## Ti2InS (space group R-3m)
GGA-PBEsol results
electronic density of states near the Fermi level (within about 0.4 eV): 0.800 states/eV per atom
VRH shear modulus G: 55.12 GPa
Young's modulus (Voigt–Reuss–Hill average): 141.2 GPa
C11: 179.8 GPa
C12: 64.42 GPa
C13: 75.48 GPa

## Mg2Hg8SeS7Te2 (space group C2)
PBE0 results
remark: doubtful: it includes the strain energy of another functional's geometry
ΔE_mix vs. I-4m2 MgHg4S4Te and I-4m2 MgHg4Se4Te: -4.422 meV per atom